According to PBE0-D3(BJ) on r²SCAN+rVV10 geometries, the reaction Zr-O + H2 → Zr-H + H-O of one molecule with one Zr-O bond in non-crystalline ZrO2 (local geometry of one bond selected for a low transition state: length 2.07 Å, Zr–O–Zr angles involving it 126° and 129°, 6 O nearest neighbours at the attacked Zr, 3 Zr at the leaving O) (remark: a learned potential made the glass; the attacked bond doesn't fully break) has a calculated Γ-point band gap of the product supercell of 5.33 eV.
At the PBEsol on r²SCAN geometries level, slip by 1/2[1-10] on the (111) plane in cubic Ge (space group No. 227) (shuffle plane, p-type with a carrier density of 2×10²⁰ cm⁻³) (remark: not checked against measurements) shows an unstable stacking fault energy γ_usf with relaxation only normal to the slip plane of 1205 mJ/m².
According to HSE06 ΔSCF on r²SCAN+rVV10 geometries, a surface In atom (bonded to 4 F and 3 O; 2.1 Å below the surface's top heavy atom) of fluorinated bixbyite In2O3(111) at a coverage of 10.1 F atoms nm⁻² (remark: its lab check passed, but had no case like this; one of several forms of this termination; its calibration, in a metal, may not carry over) has an In 3d5/2 BE (vs. E_vac, one-point calibration to experiment) of 451.68 eV.
At the scalar-relativistic CCSD(T) level, the isolated neutral Sc–In diatomic system (energies in the center-of-mass system, collision at zero impact parameter, lowest state found) (remark: not checked against measurements; less sure, as one determinant describes the pair poorly) shows a distance of closest approach at 3 eV of 2.034 Å.
According to rev-vdW-DF2 on r²SCAN+rVV10 geometries, single Li atom on freestanding 1H-WS2 monolayer with two adjacent S column vacancies (four S atoms missing) (remark: not checked against measurements; the top is a crossing of two electronic states) has a trans-sheet penetration energy barrier measured from the as-landed position of 3.25 eV.
At the PBE0-D3(BJ)/SMD//B3LYP-D4 level, Al–N bond cleavage in Al(OH)2(H2O)-NHAl(OH)2(H2O) (AlN cluster model) by HF2⁻ and NH4⁺ in aqueous solution (via initial addition of the incoming ligand to the metal, 1 M etchant as a preformed complex, 3 added explicit waters) (remark: this method missed its lab check; the metal has fewer neighbors than in many solids, so may react far more easily than its film; the metal may hold too few waters; ωB97M-V's barriers on metals are below measured ones; forms with a further bridge, which can be much lower, were left out) shows an effective activation Gibbs energy at 25 °C (maximum rise above the lowest preceding minimum, reactants included) of 39.8 kJ mol⁻¹ and a base-10 logarithm of the per-bond Eyring rate in s⁻¹ at 25 °C and a pre-associated etchant concentration of 1 mol L⁻¹ of 5.8.
At the DFT (PBEsol) level, Mo replacing Al (Mo_Al) in sapphire (Al2O3) (charge-neutral, N↑ − N↓ = 3) shows a distance between Mo and its 3 nearest O neighbours of 2.03 Å, a stretching force constant between molybdenum and each of its 3 nearest oxygen atoms of 12.4 eV/Å², a d(Mo–O) for the 4th–6th nearest O atoms of 2.08 Å and a Mo–O stretching force constant for the 4th to 6th nearest O atoms of 9.0 eV/Å².
According to optB88-vdW//rev-vdW-DF2, RuH2(a) → RuH(a) + H(a) on the Ru(0001) facet (remark: the same calculation in rev-vdW-DF2 missed its lab check) has an activation energy from the adsorbed reactant of 0.15 eV.
According to LAK on r²SCAN geometries, an O atom (neighbours Ga at 1.99 Å (which has 5 O), In at 2.06 Å (4 O), In at 2.07 Å (5 O); 3.16 Å from the defect) at an O vacancy (charge 0; the missing O was bonded to 2 In, 1 Ga and 1 Zn; nearest metals Zn at 1.8 Å, In at 1.9 Å, In at 2.7 Å, Ga at 3.3 Å and Ga at 3.5 Å) in amorphous InGaZnO4 generated with a cooling rate of 270 K/ps (remark: such values missed their lab check; a learned potential made the glass; includes a lasting rearrangement of the glass) has a nuclear quadrupole coupling constant C_Q of ¹⁷O of 5.09 MHz and an asymmetry η_Q of the quadrupole coupling tensor of 0.33.
At the r2SCAN meta-GGA level, Zn_Al at the Σ5 (210)[001] STGB in L1₂ Al3Sc (solute on the most highly compressed Al site, 1.12 nm² of boundary per solute atom) (remark: not checked against measurements) shows a segregation energy from substitutional solution in the Al3Sc bulk (negative when the solute is bound) of 0.00 eV.
At the DFT (PBEsol) level, pseudomorphic rhenium on the bare (100) face of cubic-phase TaN (remark: the same calculation in r2SCAN+rVV10 missed its lab check on wetting; depends on the slab's thickness, as the crystal is unstable; a layer relaxed to another structure in this method; includes a change of the substrate itself; a form with a torn or sheared substrate is lower; a soft, vacancy-free slab, unlike the real crystal; the slab's layers can slide, which moves energies by 0.2 eV) shows a film growth energy per atom for monolayer 2, referenced to the relaxed bulk metal of -0.43 eV.
At the r2SCAN meta-GGA level, tetragonal Ta2Be (space group No. 140) (remark: not checked against measurements) shows a closed electron pockets, proportion of FS area of 45 % and a S_h,closed/S_FS (area ratio, closed hole pockets to total Fermi surface) of 55 %.
According to transition-state theory on ωB97M-V//r²SCAN+rVV10, the reaction O-H* + Hf(MeCp)2Me(OMe) → O-Hf(MeCp)2Me* + MeOH (Hf(MeCp)2Me(OMe) = methoxo(methyl)bis(methylcyclopentadienyl)hafnium) at a full inhibitor layer of acetylacetone (enol) (bound by Hacac + OH* → C5H7O2* + H2O; 3.3 per nm²), less one molecule per cell, on amorphous HfO2 with 6.7 OH/nm² (1.19 nm² periodic slab, gas held at 10 Pa) (remark: not checked against measurements; a spectator ligand has slipped on or left its metal; one patch of a glass that a learned potential made; with estimated vibrations) has a log10 of the first-order rate constant for reaction of the adsorbed species, in s⁻¹, at 250 °C of -12.0.
According to CCSD(T)-corrected RPA+rSE//r²SCAN+rVV10, HF on hydroxylated α-quartz SiO2(0001) with 9.7 geminal (Q2) silanols per nm² (adsorbed as the whole molecule, 0.70 per square nanometre) (remark: not checked against measurements) has an adsorption energy E_ads (negative = exothermic) of -0.46 eV.
According to HSE06 hybrid DFT, a Sn–vacancy defect pair (Sn_Ga–v_Ga) in wurtzite GaN (space group No. 186) (charge -1, spin 1/2, about C1 symmetry, nucleus: Ga with 4 N at 1.95 Å, 3.48 Å from the atom with the most spin) (remark: the isotropic part lacks core polarization) has an A_iso(⁶⁹Ga) of -7.30 MHz and a Ga-69 dipolar hyperfine constant A_dip (A∥ = A_iso + 2A_dip) of 0.47 MHz.
According to transition-state theory on rev-vdW-DF2//r²SCAN+rVV10, the reaction [C4H10O3P]* + MoO2Cl2 → Cl* + [C4H10O3P]MoO2Cl* at a full inhibitor layer of butylphosphonic acid (bound by BuPO3H2 → PC4H10O3* + ½ H2; 5.4 per nm²) on bare copper(111) (1.48 nm² periodic slab, gas held at 10 Pa) (remark: not checked against measurements; a chelated product may be lower; a higher saddle may lie on the way; from a constrained structure, not a true saddle; the product can fall back, so it assumes a further step that takes 1 s; the top may be a constrained point on the way into the layer; with estimated vibrations) has a log₁₀ of the net reaction rate per surface site (s⁻¹) at 250 °C, side reactions ignored of -13.9, a log₁₀ of the net reaction rate per surface site (s⁻¹) at 400 °C, side reactions ignored of -12.4 and a log₁₀ of the net reaction rate per surface site (s⁻¹) at 550 °C, side reactions ignored of -12.4.